1. exchange reaction Ir(CH2CHCH2)(CO)3(g) + Si2H6(g) → IrH(CO)3(g) + CH2CHCH2SiH2SiH3(g): r2SCAN-D4 on a saddle from the learned potential OrbMol-v2 (remark: not checked against measurements; DFT didn't confirm this saddle) electronic energy of the transition state for step 1 of 2 on the singlet pathway relative to the separated reactants 32.1 kJ/mol
2. CCHC(O)CCHC adsorbed on Mo(110): rev-vdW-DF2 (remark: this method missed its lab check) formation energy relative to CH4(g), H2O(g) and H2(g) 5.20 eV